When a defect pair of a C-on-Si antisite and vanadium on the Si site in 4H-silicon carbide (4H polytype, charge 0, spin 1/2, on the quasi-cubic site of Si and the quasi-cubic site of Si, about C1 symmetry, nucleus: V with 4 C at 1.96 to 1.99 Å, part of the defect and with the most spin) is calculated with PBEsol on HSE06 geometries, the net spin within the atom's Voronoi cell is 0.892 electrons.
When the aqueous conversion of [Zr(C7H4O3)(H2O)6]²⁺ (square antiprismatic, singlet, ligand bound by 1 carboxyl O and 1 phenolic O) to [Zr(C7H5O3)(OH)(H2O)5]²⁺ (dodecahedral, singlet, ligand bound by 2 carboxyl O, protonated at phenolic O) (balanced by liquid water; ligand, in any protonation state: salicylate) is calculated with LC-ωPBE-D3(BJ)/SMD//B3LYP-D4 with no outer waters (remark: not checked against measurements), the standard Gibbs free energy change at 25 °C is 8.9 kJ/mol.